Simulation summary

compound	space group	case	theory	remark	result
Hg4SSeTe2	I-42m, no. 121	uniaxial [110] strain of -2.4%	Stillinger-Weber (force field)	-	energy relative to the unstrained structure 2.172 meV atom⁻¹; σ_uniaxial (tensile > 0) -0.904 GPa
Sr2NiCuSb2	P-6m2, no. 187	(0001) biaxial strain, ε = -2.4%	MACE-MPA-0 (machine-learned potential)	-	energy relative to the unstrained structure 12.44 meV atom⁻¹; average in-plane normal stress (+ tensile, − compressive) -3.329 GPa
B2NP	P-4m2	+2.4% biaxial strain in the (001) plane	PBEsol	-	energy relative to the unstrained structure 14.47 meV atom⁻¹; average in-plane normal stress (+ tensile, − compressive) 11.01 GPa
KLa2NbO6	C2/m, no. 12	biaxially strained by +2% in the (001) plane, cell otherwise fixed	PBEsol	-	energy relative to the unstrained structure 8.922 meV atom⁻¹; average in-plane normal stress (+ tensile, − compressive) 4.354 GPa
LaPdGe2Si	I4mm, no. 107	(100) biaxial strain, ε = +1%	OFR2	doubtful	energy relative to the unstrained structure 1.697 meV atom⁻¹
HfZrSe2Te2	Cm, no. 8	(100) biaxial strain, ε = +3%	r2SCAN+D3(BJ)	-	energy relative to the unstrained structure 16.38 meV atom⁻¹; average in-plane normal stress (+ tensile, − compressive) 3.079 GPa
Al5AsSb4	R3m, no. 160	biaxially strained by -2.4% in the (0001) plane, cell otherwise fixed	PET-MAD-S 1.6 (machine-learned potential)	-	energy relative to the unstrained structure 13.90 meV atom⁻¹; average in-plane normal stress (+ tensile, − compressive) -3.446 GPa
galena (PbS)	Fm-3m	+2% biaxial strain in the (111) plane, other dimensions held	LDA	-	energy relative to the unstrained structure 8.136 meV atom⁻¹; average in-plane normal stress (+ tensile, − compressive) 2.650 GPa
TiSiO4	F-43m, no. 216	(001) biaxial strain, ε = +3%	MACE-MPA-0 (machine-learned potential)	-	energy relative to the unstrained structure 9.395 meV atom⁻¹; average in-plane normal stress (+ tensile, − compressive) 2.397 GPa
Zn7Se4S2Te	Cm, no. 8	+3.6% [001]/[010] shear strain	Stillinger-Weber (force field)	-	energy relative to the unstrained structure 3.585 meV atom⁻¹; τ_shear 1.398 GPa
CoNi3	R-3m, no. 166	(0001) biaxial strain, ε = +1.6%	EAM (force field)	-	energy relative to the unstrained structure 4.916 meV atom⁻¹; average in-plane normal stress (+ tensile, − compressive) 4.224 GPa
Si3Ge2Sn	P3m1	-2.4% uniaxial strain along [0001]	SCAN+rVV10	-	energy relative to the unstrained structure 6.706 meV atom⁻¹; σ_uniaxial (tensile > 0) -4.029 GPa